First-principles data

Compound, Symmetry, Method, Formation energy [eV per atom]
monoclinic Th2OsInPb, "P2_1/m, #11", r²SCAN, -0.41